formula, symmetry, method, N(E) within ~0.2 eV of EF [states/eV per atom]
Mg₅IrPd₄, "P4/mmm, tetragonal", HSE06, 0.237